Computed values

Mg2 Si1 (space group Fm-3m)
functional: r2SCAN
mass per unit volume: 2.00 g/cm^3
energy relative to competing phases: -85 meV/atom
E_coh per atom: 2.90 eV per atom
observed: density = 2 g/cm³ (300 K, X-ray)

Ga1 Nd2 Te1 (space group Cmcm)
functional: r2SCAN
mass per unit volume: 6.87 g/cm^3
energy relative to competing phases: 18 meV/atom
density of states at the Fermi energy: 0.51 per eV per atom

Na6 O1 Te2 (space group P-3m1)
functional: diffusion Monte Carlo on cohesion (with LDA's fixed nodes, against r²SCAN+rVV10)
diffusion Monte Carlo correction to the cohesive energy: -0.06 eV per atom

Fe2 O14 P4 Sr1 (space group P-1)
functional: r²SCAN+U
computed minimum direct band gap: 2.93 eV
computed band gap with SOC: 2.82 eV

roquesite (CuInS₂)
functional: r²SCAN+rVV10
G: 26 GPa
tensile modulus: 71 GPa

P2 Sr2 Zn1 (space group I4/mmm)
functional: AFQMC on cohesion (against r²SCAN)
AFQMC correction to the cohesive energy: -0.09 eV per atom

Li1 Ni2 Rh1 (space group Cmmm)
functional: PBEsol+DMFT at 600 K with a fixed double counting, paramagnetic
DMFT-calculated electronic gap of the paramagnet: 0.0 eV
DFT+DMFT mass enhancement factor: 1.66
DMFT Sommerfeld coefficient per mole of formula units: 17.9 mJ/(mol K²)
largest DMFT instantaneous local moment m_inst along the spin quantisation axis: 1.21 Bohr magnetons
largest long-time local moment (z component, paramagnetic DMFT): 0.21 Bohr magnetons

NaBH4 (space group P42/nmc)
functional: r²SCAN+rVV10
mass per unit volume: 1.20 g/cm^3
E_coh per atom: 3.19 eV per atom
observed: NaBH4 (Fm-3m): density = 1.1 g/cm³